At the optB88-vdW//rev-vdW-DF2 level, the reaction Hf(N(CH3)2)4(NH2)* → Hf(N(CH3)2)4(NH)* + H* on Hf/N-terminated HfN(100) (remark: this method puts whole depositions too far uphill) shows a reaction energy (each species adsorbed separately) of -0.69 eV.

At the RPBE//rev-vdW-DF2 level, SiH3Cl(a) → SiH2Cl(a) + H(a) on Si-terminated CoSi2(111) predosed to a coverage of 5.4 Co atoms/nm² (1.12 nm² cell) (remark: not checked against measurements; an adsorbed state may be short-lived; it may split as it lands) shows a reaction energy (each species adsorbed separately) of -0.37 eV.

According to rev-vdW-DF2, the reaction cyclo[CCCCHCH]* → CCHCHCC* on Al-terminated D023-ZrAl3(110) (remark: not checked against measurements) has a reaction energy (each species adsorbed separately) of 0.28 eV.

According to HSE06-D3(BJ)//r2SCAN+rVV10, the etch step (*O)2SiF2 + H(g) → (*O)SiF2• + *OH (H• breaking the Si-O back bond, from the O side) on a-SiO2 with 4.1 F atoms/nm² (at a site with one Si that starts bonded to F at 1.56, F at 1.58, O at 1.60 and O at 1.61 Å, whose 1.61 Å bond breaks, 1.45 nm² cell) (remark: not checked against measurements; one patch of a glass that a learned potential made; one site of one small amorphous model; other bonds change too; the surface is metastable, as it has a lower form) has a reaction energy (from the separated reactants to the product) of 0.63 eV.

At the optB88-vdW//rev-vdW-DF2 level, HCHO(ad) → HCO(ad) + H(ad) on Mo(110) with toluene precoverage 1.1 nm⁻² (1.75 nm² cell) (remark: not checked against measurements) shows a reaction energy (each species adsorbed separately) of -0.45 eV.

At the RPBE//r2SCAN+rVV10 level, the etch step (*N)(*O)2SiF + HF(g) + H2O(g) → (*N)(*O)SiF2 + *OH + H2O(g) (HF breaking the Si-O back bond, with H2O as the proton's relay) on amorphous Si2N2O with 1.7 NH2, 3.4 OH and 3.4 NH per nm² (at the Si that starts bonded to F at 1.59, O at 1.62, O at 1.62 and N at 1.70 Å, whose 1.62 Å bond breaks, 1.18 nm² cell) (remark: not checked against measurements; its edge-sharing tetrahedra may be unusually reactive; one patch of a glass that a learned potential made; one site of one small amorphous model; the surface is metastable, as it has a lower form) shows a reaction energy (from the separated reactants to the separated products) of 0.20 eV and a reaction energy (from the separated reactants to the adsorbed products, before desorption) of -0.07 eV.

At the RPBE//r2SCAN+rVV10 level, the etch step COF2(g) → COF (on 1 Mg and 1 O) + F (on 2 Mg), with the surface's Mg-O parted (COF2 breaking its C-F bond) on bare MgO(100) slab (1.41 nm² cell) (remark: not checked against measurements; the product is barely a minimum) shows a reaction energy (from the separated reactants to the product) of -0.21 eV.

According to rev-vdW-DF2//r2SCAN+rVV10, the reaction AlMe3 → AlMe2* + Me* (dissociative adsorption) on clean Co(0001) (0.84 nm² cell) (remark: not checked against measurements; other bonds change too) has a reaction energy (from the separated reactants to the product) of -2.10 eV.

According to optB88-vdW//rev-vdW-DF2, the conversion of surface-bound HCOOH to surface-bound CHOH and one O adatom on Ir(211) with acac preadsorbed at an areal density of 1.6 nm⁻² (1.82 nm² cell, acac: acetylacetonate) (remark: not checked against measurements; the layer rearranges into a lower form than its reference; the layer has a lower arrangement that the search missed; the search may have missed a lower arrangement of the layer) has a reaction energy (each species adsorbed separately) of -0.61 eV.

At the r2SCAN+rVV10 level, the etch step *InF2 + HF(g) → *InF2-F + H (on 1 As), where F is shared with Ga (HF splitting its H-F bond; once the site has reacted with 2 HF) on clean (110) surface of In0.5Ga0.5As (1.46 nm² cell) (remark: not checked against measurements; the alloy is an ordered stand-in) shows a reaction energy (from the separated reactants to the product) of -0.80 eV.

At the PBE0-D3(BJ) on r2SCAN+rVV10 geometries level, the reaction Hf-O + NH3 → Hf-NH2 + H-O of one molecule with one Hf-O bond in amorphous phase of La2Hf2O7 (at one 2.03 Å bond picked for a low transition state, with the attacked Hf bonded to 6 O, and the leaving O to 1 Hf and 3 La at angles of 87°, 95° and 96° to the bond) (remark: the same calculation in r2SCAN+rVV10 missed its lab check on reaction energies; a learned potential made the glass; other bonds change too; the search is unsure in glasses with a metal; the attacked bond doesn't fully break) shows a reaction energy (from the free gas and the empty glass, negative if favourable) of 0.24 eV.

At the r2SCAN+rVV10//rev-vdW-DF2 level, iodine transfer from adsorbed SiBrI2 to the Si-terminated HfSi(210) surface (b < c < a setting) to form adsorbed SiBrI (remark: not checked against measurements) shows a reaction energy (each species adsorbed separately) of -0.35 eV.